- L12 TiCo3, bismuth-on-titanium substitution, on 1 of 8 sublattice sites: DFT (r2SCAN) (remark: doubtful) lattice constant a 3.619 Å, mean distance from the doped site to its 12 nearest neighbours 2.644 Å, change in volume per atom 2.767 %
- V3Zn3Al (P63/m, #176): DFT (r2SCAN) lattice constant a 7.117 Å, lattice constant c 4.382 Å, density 6.495 g/cm³, mean distance to the nearest neighbour 2.647 Å, shortest distance between two atoms 2.610 Å
- YCo2Ga2 (Cmme, #67), titanium-on-yttrium substitution, on 1 of 6 sublattice sites: DFT (r2SCAN) lattice constant a 5.687 Å, lattice constant b 5.683 Å, lattice constant c 9.642 Å, mean distance from the doped site to its 16 nearest neighbours 3.084 Å, change in volume per atom -1.225 %
- K2BaMo2O8 (R-3m, #166), chromium-on-molybdenum substitution, on 1 of 4 sublattice sites: DFT (r2SCAN) lattice constant a 5.933 Å, lattice constant c 21.42 Å, mean distance from the doped site to its 4 nearest neighbours 1.660 Å, change in volume per atom -2.201 %
- cubic BaSi2, cadmium-on-silicon substitution, 6.25% Cd doping: DFT (r2SCAN) lattice constant a 6.786 Å, mean distance from the doped site to its 3 nearest neighbours 2.620 Å, change in volume per atom 2.026 %
- Na2UI6 (R-3, #148): rVV10 (remark: doubtful: the run may have ended in a false, metastable or unconverged electronic or spin state) lattice constant a 7.715 Å, lattice constant c 20.68 Å, density 4.886 g/cm³, mean distance to the nearest neighbour 3.085 Å, mean spacing of the layers 6.894 Å
- ScPt2Ag (I4/mmm, #139), zirconium-on-scandium substitution, on 1 of 8 sublattice sites: DFT (r2SCAN) lattice constant a 4.120 Å, lattice constant c 7.785 Å, mean distance from the doped site to its 12 nearest neighbours 2.866 Å, change in volume per atom 0.277 %
- SiO2 (Cc, #9), antimony-on-silicon substitution (site 2 of 2), on 1 of 12 sublattice sites: hybrid DFT (HSE06) lattice constant a 5.092 Å, lattice constant b 8.964 Å, lattice constant c 8.269 Å, mean distance from the doped site to its 4 nearest neighbours 1.949 Å, change in volume per atom 1.471 %
- β-MoGe2, erbium-on-molybdenum substitution, on 1 of 9 sublattice sites: DFT (PBEsol) lattice constant a 3.327 Å, lattice constant c 8.305 Å, mean distance from the doped site to its 10 nearest neighbours 2.800 Å, change in volume per atom 3.264 %
- Ge6SSeTe4 (P1, #1), bromine-on-selenium substitution, on 1 of 4 sublattice sites: DFT (PBEsol) lattice constant a 4.086 Å, lattice constant b 7.020 Å, lattice constant c 11.06 Å, mean distance from the doped site to its 6 nearest neighbours 3.015 Å, change in volume per atom 0.573 %
- In3PSb2 (P-3m1): DFT (PBEsol) lattice constant a 4.005 Å, lattice constant c 10.81 Å, density 6.848 g/cm³, mean distance to the nearest neighbour 2.863 Å, shortest distance between two atoms 2.746 Å
- ordered Sn0.25Si0.25Ge0.5 (P-3m1, #164): DFT (r2SCAN) lattice constant a 4.135 Å, lattice constant c 13.54 Å, density 4.838 g/cm³, mean distance to the nearest neighbour 2.467 Å, shortest distance between two atoms other than H 2.336 Å